DFT results

Formula; Symmetry; Case; Method; Remark; Result
gas-phase reaction InH3(CO) → InH3 + CO; -; -; ωB97M-V//PBE0-D3(BJ); this method missed its lab check; "bond dissociation enthalpy at 298 K 21.7 kJ/mol; Gibbs energy of reaction at 298 K and 1 bar -11 kJ/mol; Gibbs energy of reaction at 500 K and 1 bar -33 kJ/mol; Gibbs energy of reaction at 700 K and 1 bar -55 kJ/mol"
the aqueous cleavage of the Si-O bond of SiF3-OB(OH)2 (a cluster model of borosilicate glass) by F⁻; -; 3 further explicit waters, etchant at 1 mol/L, associative path; r2SCAN-D4/SMD//B3LYP-D4; this method missed its lab check; "Gibbs energy of the reactant complex relative to the separated reactants (25 °C) 5.3 kJ/mol; Gibbs energy of the first intermediate relative to the separated reactants (adduct, 25 °C) -41.7 kJ/mol; Gibbs energy of the second transition state relative to the separated reactants (Si-O forms, 25 °C) -21.4 kJ/mol; Gibbs energy of the second intermediate relative to the separated reactants (adduct, 25 °C) -38.6 kJ/mol; Gibbs energy of the third transition state relative to the separated reactants (3 H transfers, 25 °C) -16.3 kJ/mol; Gibbs energy of the third intermediate relative to the separated reactants (adduct, 25 °C) -27.6 kJ/mol"
Ta(NH3)I4 adsorbed on N-terminated ε-TaN(10-11); -; -; rev-vdW-DF2; "this method missed its lab check; some starts fell apart, so it may be short-lived"; formation energy (against Ta(s), HI(g), NH3(g) and H2(g)) -8.66 eV
Ir(111) surface step *Ir(acac)2 → *Ir(CH₃C(O)CC(CH₃)O)(acac) + *H; -; acac: acetylacetonate; r2SCAN+rVV10//rev-vdW-DF2; this method puts whole depositions too far uphill; reaction energy (each species adsorbed separately) -0.83 eV
gas-phase ion-pair formation e⁻ + ZnEt(iBu) → Zn(iBu)⁺ + C2H5⁻ + e⁻; -; -; B2GP-PLYP-D3(BJ)//ωB97X-D3(BJ); not checked against measurements; thermochemical threshold energy at 0 K 9.80 eV
amorphous SiO₂ surface with an OH density of 4.1 nm⁻²; -; "reaction O-H* + SiH2(NEt2)2 → O-SiH2(NEt2)* + HNEt2 (SiH2(NEt2)2 = bis(diethylamino)silane) at a full inhibitor layer of (dimethylamino)trimethylsilane (bound by SiMe3(NMe2) + H* → SiC3H9* + C2H7N; 2.8 per nm²), less one molecule per cell,, 1.45 nm² surface unit cell"; HSE06-D3(BJ)//r2SCAN+rVV10; "not checked against measurements; one patch of a glass that a learned potential made; the slab has a lower form"; "transition-state energy (relative to the separated reactants) -0.20 eV; activation barrier (from the adsorbed state) 0.55 eV; shift of the transition-state energy by the inhibitor (inhibited less uninhibited surface, each at its best site) 0.71 eV; reaction energy (from the separated reactants to the adsorbed products) -1.09 eV; reaction energy (from the separated reactants to the separated products) -0.68 eV"
H-free a-SiO_xC_y with 9 at.% C (cell composition Si₄₂C₁₀O₆₄); -; one Kr atom, most favorable site in one cell, center to nearest glass atom 3.57 Å before insertion, shortest contact after insertion 3.57 Å for Kr–O; r2SCAN+rVV10; "not checked against measurements; the glass is a bond-switching model"; "solution energy (from the free gas, negative if bound) -0.32 eV; zero-point correction to the solution energy 0.01 eV"
Al₃Pd₂; P3̄m1; Pd excess of 0.2 at.%; r2SCAN + transition-state theory with r2SCAN vibrations; "this method missed its lab check on diffusion in compounds; a lower path may exist"; "Arrhenius activation energy at 300 °C of the net-transport (not tracer) diffusivity of Al (along c) 1.60 eV; log10 of the net-transport (not tracer) diffusivity of Al in cm²/s at 100 °C (along c) -20.8; log10 of the net-transport (not tracer) diffusivity of Al in cm²/s at 300 °C (along c) -13.2; log10 of the net-transport (not tracer) diffusivity of Al in cm²/s at 400 °C (along c) -11.2; prefactor of the net-transport (not tracer) diffusivity of Al (along c) 6 cm²/s; activation volume of the net-transport (not tracer) diffusivity of Al (along c) -0.92 atomic volumes"
electron-attachment-induced cleavage of vapor-phase PbOCl into neutral PbO and the atomic chlorine anion; -; -; CCSD(T)//ωB97X-D3(BJ); not checked against measurements; thermochemical threshold energy at 0 K -1.88 eV
gas-phase oxidative addition Rh(hfac)(CO) + NH3 → RhH(hfac)(NH2)(CO); -; hfac: hexafluoroacetylacetonate; r2SCAN-D4//ωB97X-D3(BJ); the same calculation in ωB97M-V missed its lab check on activation energies; activation enthalpy at 298 K (from separated reactants, singlet path) -40.0 kJ/mol
4H-silicon carbide; -; F_{C}–P_{Si}, polytype 4H, defect charge 0, local symmetry C1; HSE06 at r2SCAN's lattice; -; "bond length F-Si (the shortest at the defect) 1.598 Å; mean distance from P to 3 C neighbours (for the defect's P) 1.854 Å"
HfO₂/SiO₂ bilayer on (001)-oriented Si₀.₅Ge₀.₅ epitaxially strained to the Si lattice; -; "Ge atom (bonded to 2 Si at 2.37 to 2.38 Å and 2 Ge at 2.40 to 2.41 Å; 7.4 Å into the Si0.5Ge0.5 from the Si0.5Ge0.5/SiO2 interface at the channel's upper face) in a stack"; r2SCAN ΔSCF on HSE06 geometries; "atoms' shifts narrowly missed their lab check; one small model of the interface; the alloy is an ordered stand-in"; core-level Ge 2p binding-energy shift (relative to the mean line inside the Si0.5Ge0.5) -0.04 eV
Si(100)(2×1) with 0.5 ML OH and 0.5 ML H paired on each dimer, with OH confined to one side of the row; -; "O atom (in CH4O2S, which has no bond to the surface; bonded to S) of reacted MeSO3H (split into CH4O2S (with no bond to the surface) and O (on Si)), surface concentration Γ = 0.85 nm⁻²"; r2SCAN+rVV10; other products may be lower; "bond length O-S 1.47 Å; height above the adsorbate-free surface's top heavy atom 1.3 Å"
wurtzite AlN; P63mc; interstitial O, charge -1, spin 1/2, about Cs symmetry, nucleus: Al with 4 N at 1.77 to 1.91 Å, 1.77 Å from the atom with the most spin; r2SCAN on HSE06 geometries; "this charge is never the stable one; the sign means little, as η is near 1"; quadrupole coupling eQVzz/h of ²⁷Al 8.33 MHz
polar orthorhombic (Pca21) ZrO2 with Ge on 3.12% of the cation sites and uncompensated vacancies on 1.56% of the O sites; -; stress-free, one quasi-random Zr31GeO63 cell, single domain, axis 1 the long one and 3 along the polarization as counted from fluorite; HSE06 hybrid DFT; not checked against measurements; "elastic constant C44 85 GPa; elastic constant C55 76 GPa; elastic constant C66 110 GPa"
gaseous AlH2(hmds); -; name: (bis(trimethylsilyl)amido)dihydridoaluminium; ωB97M-V//ωB97X-D3(BJ); -; "Al 3p share of the extra electron's orbital in the relaxed anion 68 %; Al 3s share of the extra electron's orbital in the relaxed anion 14 %; H 1s share of the extra electron's orbital in the relaxed anion 8 %; N 2p share of the extra electron's orbital in the relaxed anion 4 %; root-mean-square radius of the extra electron's orbital in the relaxed anion 2.2 Å"
SiO₂/Si(001) stack (structure 3); -; model's 68 O atoms bonded to two Si in the amorphous SiO2 in a stack; PBEsol on HSE06 geometries; "atoms' shifts narrowly missed their lab check; one small model of the interface"; "mean initial-state O 1s binding-energy shift (relative to the mean line inside the amorphous SiO2) 0.04 eV; lowest initial-state O 1s binding-energy shift (relative to the mean line inside the amorphous SiO2) -0.26 eV; highest initial-state O 1s binding-energy shift (relative to the mean line inside the amorphous SiO2) 0.37 eV"
single N-for-O substitution in a low-density model of amorphous InGaZnO₄ at 4.75 g/cm³; -; parent site O, CN = 3: Zn (2.06 Å), In (2.07 Å), In (2.09 Å); DD-PBE0; "a learned potential made the glass; not checked against measurements, and a related check on crystals missed; a single hole may be bound too weakly; one site in one model"; "transition level below conduction band (+1/0) 1.79 eV; transition level below conduction band (0/-1) 1.20 eV; transition level above valence band (+1/0) 1.99 eV; transition level above valence band (0/-1) 2.58 eV"
β-Si3N4(0001) with 6.0 NH2 and 6.0 NH per nm²; -; band of the symmetric N-H stretch of weakly hydrogen-bonded NH2 bonded to Si (5 modes per cell) at the reacting site before the step Mo(CO)6 → Mo(CO)5* + CO, 1.5 nm² cell; r2SCAN+rVV10; -; "mean length of the stretching bonds 1.011 Å; Cartesian force constant between the bond's two atoms (along the bond) 41.8 eV/Å²; hydrogen-bond length from H to N 2.24 Å"
the reaction AlCl* + H* → Al* + HCl* on Al/Sc-terminated Al3Sc(111); -; -; harmonic transition-state theory on r2SCAN+rVV10//rev-vdW-DF2; "the same calculation in rev-vdW-DF2 missed its lab check on barriers; only an estimate, as no saddle converged"; "log10 of the forward rate constant in s⁻¹ (200 °C, per site at unit coverages) -6.3; log10 of the forward rate constant in s⁻¹ (300 °C, per site at unit coverages) -2.7; log10 of the forward rate constant in s⁻¹ (400 °C, per site at unit coverages) -0.2; log10 of the backward rate constant in s⁻¹ (300 °C, per site at unit coverages) 12.7"
arsenic on the nitrogen site in freestanding monolayer h-BN; -; -; HSE06 hybrid DFT; "depends on the cell's size; not checked against measurements"; formation energy when neutral (from solid As and N2 gas) 4.81 eV
TiP-type AsHf; -; r2SCAN lattice parameters and atomic positions; r2SCAN + Boltzmann transport with a constant mean free path; not checked against measurements; "transverse orbital magnetoresistance Δρ/ρ (averaged over three axes, with field times mean free path at 100 T nm) 4.6 %; transverse orbital magnetoresistance Δρ/ρ (averaged over three axes, with field times mean free path at 1000 T nm) 110 %; longitudinal orbital magnetoresistance Δρ/ρ (averaged over three axes, with field times mean free path at 100 T nm) 2.6 %; longitudinal orbital magnetoresistance Δρ/ρ (averaged over three axes, with field times mean free path at 1000 T nm) 38 %"
a parallel bilayer of WSe2 in AbA BcB stacking; -; at +2% biaxial strain, sites lettered from the bottom, anions in capitals; optB86b-vdW; not checked against measurements; "valence band maximum relative to the vacuum above -5.108 eV; conduction band minimum relative to the vacuum above -4.021 eV"
gas-phase reaction GaCl2(NMe2) → GaHCl2 + MeN=CH2; -; -; PBE0-D3(BJ); -; "magnitude of the transition state's imaginary frequency 750 cm-1; C-H distance in the transition state (breaking bond) 1.660 Å; Ga-N distance in the transition state (breaking bond) 1.988 Å; Ga-H distance in the transition state (forming bond) 1.710 Å"